Q: What does optB86b-vdW give for GeTe (P3m1)?
A: The lowest optical phonon at the zone centre (negative if imaginary) is 153.5 cm⁻¹.